Ta2Ru3RhB4 [P1] was studied in GGA-PBE, where its spin polarization P of the electric current (P < 0 for minority spin) equals 0.0 %. Within r2SCAN+rVV10, Nb2Au3Cd2 [I4/mmm] is found to have a spin polarization P of the electric current (P < 0 for minority spin) of 0.0 %, an rms group velocity of electrons at the Fermi energy of 5.64 10⁵ m/s, an ωp,min over all directions of 4.65 eV, a resistivity × mean free path (ρλ) of 10.1 10⁻¹⁶ Ω m², a ρ0λ along the optimal transport axis of 8.6 10⁻¹⁶ Ω m² and a (ρλ)_max (worst axis) of 15.9 10⁻¹⁶ Ω m². Within r2SCAN+rVV10, trigonal Cu2AgAu7AlO2 [No. 156] is found to have a spin polarization P of the electric current (P < 0 for minority spin) of 0.0 %, an rms group velocity of electrons at the Fermi energy of 10.65 10⁵ m/s, an ωp,min over all directions of 0.66 eV, a resistivity × mean free path (ρλ) of 13.2 10⁻¹⁶ Ω m², a ρ0λ along the optimal transport axis of 8.8 10⁻¹⁶ Ω m² and a (ρλ)_max (worst axis) of 913.7 10⁻¹⁶ Ω m². Within r²SCAN, orthorhombic La3Ru2Ge3 [No. 63] is found to have a spin polarization P of the electric current (P < 0 for minority spin) of 0.0 %, an ωp,min over all directions of 1.21 eV, a plasma frequency maximized over polarization directions of 2.44 eV, a resistivity × mean free path (ρλ) of 33.3 10⁻¹⁶ Ω m², a ρ0λ along the optimal transport axis of 22.2 10⁻¹⁶ Ω m² and a (ρλ)_max (worst axis) of 59.6 10⁻¹⁶ Ω m². rhombohedral Rb3Zr4Se8 [No. 160] was studied in r2SCAN+rVV10, where its spin polarization P of the electric current (P < 0 for minority spin) equals 0.0 %, its rms group velocity of electrons at the Fermi energy equals 4.86 10⁵ m/s, its ωp,min over all directions equals 0.32 eV, its resistivity × mean free path (ρλ) equals 27.2 10⁻¹⁶ Ω m², its ρ0λ along the optimal transport axis equals 18.3 10⁻¹⁶ Ω m² and its plasma frequency maximized over polarization directions equals 3.68 eV. Within r²SCAN, tetragonal ThOs2Si2 [No. 139] is found to have a spin polarization P of the electric current (P < 0 for minority spin) of 0.0 %. monoclinic La2CuTe4 [No. 11] was studied in r2SCAN+rVV10, where its spin polarization P of the electric current (P < 0 for minority spin) equals 0.0 %, its rms group velocity of electrons at the Fermi energy equals 12.39 10⁵ m/s, its ωp,min over all directions equals 0.11 eV, its resistivity × mean free path (ρλ) equals 64.3 10⁻¹⁶ Ω m², its ρ0λ along the optimal transport axis equals 21.5 10⁻¹⁶ Ω m² and its largest intraband plasma frequency equals 5.31 eV. hexagonal SrPdP [No. 187] was studied in r²SCAN, where its spin polarization P of the electric current (P < 0 for minority spin) equals 0.0 %, its ωp,min over all directions equals 0.63 eV, its plasma frequency maximized over polarization directions equals 5.92 eV, its resistivity × mean free path (ρλ) equals 16.7 10⁻¹⁶ Ω m², its ρ0λ along the optimal transport axis equals 11.2 10⁻¹⁶ Ω m² and its (ρλ)_max (worst axis) equals 689.7 10⁻¹⁶ Ω m². tetragonal ScTaCN [No. 129] was studied in r2SCAN+rVV10, where its spin polarization P of the electric current (P < 0 for minority spin) equals 0.0 %, its rms group velocity of electrons at the Fermi energy equals 8.12 10⁵ m/s, its ωp,min over all directions equals 1.15 eV, its resistivity × mean free path (ρλ) equals 17.2 10⁻¹⁶ Ω m², its ρ0λ along the optimal transport axis equals 11.8 10⁻¹⁶ Ω m² and its (ρλ)_max (worst axis) equals 218.1 10⁻¹⁶ Ω m². Within r²SCAN, orthorhombic Y4Pt3Si [No. 31] is found to have a spin polarization P of the electric current (P < 0 for minority spin) of 0.0 %, an ωp,min over all directions of 0.90 eV, a plasma frequency maximized over polarization directions of 1.93 eV, a resistivity × mean free path (ρλ) of 51.2 10⁻¹⁶ Ω m², a ρ0λ along the optimal transport axis of 30.3 10⁻¹⁶ Ω m² and a (ρλ)_max (worst axis) of 105.3 10⁻¹⁶ Ω m². orthorhombic Y3Ge4 [No. 63] was studied in r²SCAN, where its spin polarization P of the electric current (P < 0 for minority spin) equals 0.0 %, its ωp,min over all directions equals 2.59 eV, its plasma frequency maximized over polarization directions equals 3.36 eV, its resistivity × mean free path (ρλ) equals 29.6 10⁻¹⁶ Ω m², its ρ0λ along the optimal transport axis equals 24.8 10⁻¹⁶ Ω m² and its (ρλ)_max (worst axis) equals 39.0 10⁻¹⁶ Ω m². orthorhombic CuS was studied in r2SCAN+rVV10, where its spin polarization P of the electric current (P < 0 for minority spin) equals 0.0 %. Within r²SCAN, orthorhombic YPdGe2 [No. 71] is found to have a spin polarization P of the electric current (P < 0 for minority spin) of 0.0 %, an ωp,min over all directions of 2.58 eV, a plasma frequency maximized over polarization directions of 4.34 eV, a resistivity × mean free path (ρλ) of 21.4 10⁻¹⁶ Ω m², a ρ0λ along the optimal transport axis of 16.0 10⁻¹⁶ Ω m² and a (ρλ)_max (worst axis) of 35.9 10⁻¹⁶ Ω m². Within r²SCAN, tetragonal Th3In [No. 91] is found to have a spin polarization P of the electric current (P < 0 for minority spin) of 0.0 %, an ωp,min over all directions of 2.05 eV, a plasma frequency maximized over polarization directions of 2.53 eV, a resistivity × mean free path (ρλ) of 26.1 10⁻¹⁶ Ω m², a ρ0λ along the optimal transport axis of 20.8 10⁻¹⁶ Ω m² and a (ρλ)_max (worst axis) of 30.0 10⁻¹⁶ Ω m². Within r2SCAN+rVV10, hexagonal Pd3Tl2Bi [No. 191] is found to have a spin polarization P of the electric current (P < 0 for minority spin) of 0.0 %, an rms group velocity of electrons at the Fermi energy of 6.58 10⁵ m/s, an ωp,min over all directions of 4.68 eV, a resistivity × mean free path (ρλ) of 11.8 10⁻¹⁶ Ω m², a ρ0λ along the optimal transport axis of 8.7 10⁻¹⁶ Ω m² and a (ρλ)_max (worst axis) of 14.3 10⁻¹⁶ Ω m². Within GGA-PBE, orthorhombic WFeP [No. 62] is found to have a spin polarization P of the electric current (P < 0 for minority spin) of 0.0 %. Within r2SCAN+rVV10, Y2IrGe2 [C2/m] is found to have a spin polarization P of the electric current (P < 0 for minority spin) of 0.0 %, an rms group velocity of electrons at the Fermi energy of 4.20 10⁵ m/s, an ωp,min over all directions of 2.39 eV, a resistivity × mean free path (ρλ) of 26.1 10⁻¹⁶ Ω m², a ρ0λ along the optimal transport axis of 20.0 10⁻¹⁶ Ω m² and a (ρλ)_max (worst axis) of 35.0 10⁻¹⁶ Ω m². hexagonal LuIrSn [No. 189] was studied in r2SCAN+rVV10, where its spin polarization P of the electric current (P < 0 for minority spin) equals 0.0 %, its rms group velocity of electrons at the Fermi energy equals 4.36 10⁵ m/s, its ωp,min over all directions equals 3.03 eV, its resistivity × mean free path (ρλ) equals 16.9 10⁻¹⁶ Ω m², its ρ0λ along the optimal transport axis equals 9.9 10⁻¹⁶ Ω m² and its (ρλ)_max (worst axis) equals 26.2 10⁻¹⁶ Ω m². Within r²SCAN, hexagonal LuNi2B [No. 180] is found to have a spin polarization P of the electric current (P < 0 for minority spin) of 0.0 %, an ωp,min over all directions of 1.58 eV, a plasma frequency maximized over polarization directions of 2.25 eV, a resistivity × mean free path (ρλ) of 41.2 10⁻¹⁶ Ω m², a ρ0λ along the optimal transport axis of 29.7 10⁻¹⁶ Ω m² and a (ρλ)_max (worst axis) of 51.1 10⁻¹⁶ Ω m². Within r²SCAN, hexagonal Zr5Ga3 [No. 193] is found to have a spin polarization P of the electric current (P < 0 for minority spin) of -2 %, an ωp,min over all directions of 1.81 eV, a plasma frequency maximized over polarization directions of 2.69 eV, a resistivity × mean free path (ρλ) of 28.6 10⁻¹⁶ Ω m², a ρ0λ along the optimal transport axis of 20.1 10⁻¹⁶ Ω m² and a (ρλ)_max (worst axis) of 36.2 10⁻¹⁶ Ω m². orthorhombic SrIn2 [No. 74] was studied in r²SCAN, where its spin polarization P of the electric current (P < 0 for minority spin) equals 0.0 %. monoclinic RhSn [No. 14] was studied in r²SCAN, where its spin polarization P of the electric current (P < 0 for minority spin) equals 0.0 %, its ωp,min over all directions equals 1.56 eV, its plasma frequency maximized over polarization directions equals 2.38 eV, its resistivity × mean free path (ρλ) equals 44.8 10⁻¹⁶ Ω m², its ρ0λ along the optimal transport axis equals 34.4 10⁻¹⁶ Ω m² and its (ρλ)_max (worst axis) equals 68.1 10⁻¹⁶ Ω m². ErCoSi2 [I41/amd] was studied in r2SCAN+rVV10, where its spin polarization P of the electric current (P < 0 for minority spin) equals 0.0 %, its rms group velocity of electrons at the Fermi energy equals 5.44 10⁵ m/s, its ωp,min over all directions equals 2.13 eV, its resistivity × mean free path (ρλ) equals 13.5 10⁻¹⁶ Ω m², its ρ0λ along the optimal transport axis equals 9.8 10⁻¹⁶ Ω m² and its (ρλ)_max (worst axis) equals 52.6 10⁻¹⁶ Ω m². trigonal Sr2Ag2Te [No. 164] was studied in r2SCAN+rVV10, where its spin polarization P of the electric current (P < 0 for minority spin) equals 0.0 %, its rms group velocity of electrons at the Fermi energy equals 7.76 10⁵ m/s, its ωp,min over all directions equals 0.26 eV, its resistivity × mean free path (ρλ) equals 34.3 10⁻¹⁶ Ω m², its ρ0λ along the optimal transport axis equals 23.0 10⁻¹⁶ Ω m² and its plasma frequency maximized over polarization directions equals 4.17 eV. Within r²SCAN, orthorhombic NbNi2Rh [No. 59] is found to have a spin polarization P of the electric current (P < 0 for minority spin) of 0.0 %, an ωp,min over all directions of 2.48 eV, a plasma frequency maximized over polarization directions of 2.85 eV, a resistivity × mean free path (ρλ) of 25.1 10⁻¹⁶ Ω m², a ρ0λ along the optimal transport axis of 22.3 10⁻¹⁶ Ω m² and a (ρλ)_max (worst axis) of 27.8 10⁻¹⁶ Ω m². hexagonal Y3Sc2Ge3 [No. 193] was studied in GGA-PBE, where its spin polarization P of the electric current (P < 0 for minority spin) equals 0.0 %. Within r²SCAN, orthorhombic Ta2V3Ga [No. 63] is found to have a spin polarization P of the electric current (P < 0 for minority spin) of 0.0 %, an ωp,min over all directions of 2.27 eV, a plasma frequency maximized over polarization directions of 3.12 eV, a resistivity × mean free path (ρλ) of 17.1 10⁻¹⁶ Ω m², a ρ0λ along the optimal transport axis of 13.3 10⁻¹⁶ Ω m² and a (ρλ)_max (worst axis) of 24.8 10⁻¹⁶ Ω m². rhombohedral Ta2CSe2 [No. 166] was studied in r²SCAN, where its spin polarization P of the electric current (P < 0 for minority spin) equals 0.0 %, its ωp,min over all directions equals 1.29 eV, its plasma frequency maximized over polarization directions equals 2.29 eV, its resistivity × mean free path (ρλ) equals 59.9 10⁻¹⁶ Ω m², its ρ0λ along the optimal transport axis equals 50.6 10⁻¹⁶ Ω m² and its (ρλ)_max (worst axis) equals 94.7 10⁻¹⁶ Ω m². Within r²SCAN, rhombohedral Th3Pd4 [No. 148] is found to have a spin polarization P of the electric current (P < 0 for minority spin) of 0.0 %, an ωp,min over all directions of 2.28 eV, a plasma frequency maximized over polarization directions of 3.07 eV, a resistivity × mean free path (ρλ) of 23.4 10⁻¹⁶ Ω m², a ρ0λ along the optimal transport axis of 17.7 10⁻¹⁶ Ω m² and a (ρλ)_max (worst axis) of 27.9 10⁻¹⁶ Ω m². NbB12 [Fm-3m] was studied in r²SCAN, where its spin polarization P of the electric current (P < 0 for minority spin) equals 0.0 %, its ωp,min over all directions equals 6.22 eV, its plasma frequency maximized over polarization directions equals 6.22 eV, its resistivity × mean free path (ρλ) equals 12.0 10⁻¹⁶ Ω m², its ρ0λ along the optimal transport axis equals 12.0 10⁻¹⁶ Ω m² and its (ρλ)_max (worst axis) equals 12.0 10⁻¹⁶ Ω m². NaNb3O4 [P-4m2] was studied in r²SCAN, where its spin polarization P of the electric current (P < 0 for minority spin) equals 0.0 %, its ωp,min over all directions equals 0.79 eV, its plasma frequency maximized over polarization directions equals 3.08 eV, its resistivity × mean free path (ρλ) equals 21.0 10⁻¹⁶ Ω m², its ρ0λ along the optimal transport axis equals 14.6 10⁻¹⁶ Ω m² and its (ρλ)_max (worst axis) equals 166.1 10⁻¹⁶ Ω m². tetragonal SrAg2Sb2 [No. 139] was studied in r²SCAN, where its spin polarization P of the electric current (P < 0 for minority spin) equals 0.0 %, its ωp,min over all directions equals 1.39 eV, its plasma frequency maximized over polarization directions equals 4.40 eV, its resistivity × mean free path (ρλ) equals 32.2 10⁻¹⁶ Ω m², its ρ0λ along the optimal transport axis equals 22.8 10⁻¹⁶ Ω m² and its (ρλ)_max (worst axis) equals 181.4 10⁻¹⁶ Ω m².